DFT results

formula, symmetry, case, method, remark, result
"α-quartz SiO₂(0001) with 9.7 geminal silanols per nm², then OH replaced by Cl at 6.3 per nm²", -, "recoil ejection of SiCl2 from the surface, kick along the outward normal to the group SiCl2 as a whole, which has 2 Si-O bonds to the surface and whose Si lies 3.86 Å below the highest atom, 1.44 nm² cell at 0 K, one trajectory after a recoil of 27.9 eV, the departing fragment being the kicked atoms with any ligands that hung on them, less any that have broken away", r²SCAN molecular dynamics, -, total on-site magnetic moment of the departing fragment's atoms at 66.77 fs 0.29 μB; total on-site magnetic moment of the departing fragment's atoms at 80.27 fs 0.00 μB
o-hafnium dioxide, "Pca2₁, No. 29", "C incorporated on the O sublattice next to Mg incorporated on the Hf sublattice (C(O)–Mg(Hf)), charge +1, spin 1/2, on the O site with 3 Hf at a mean 2.10 Å, about C1 symmetry, nucleus: O with 1 Mg at 2.03 Å and 3 Hf at 2.14 to 2.22 Å, 3.21 Å from the atom with the most spin", r²SCAN on HSE06 geometries, the electron may be partly the host's own; in a test radical the isotropic part was over 25% off the all-electron value, Fermi contact hyperfine coupling a_iso of ¹⁷O -9.66 MHz; ¹⁷O dipolar hyperfine coupling T (A∥ = a_iso + 2T) -2.30 MHz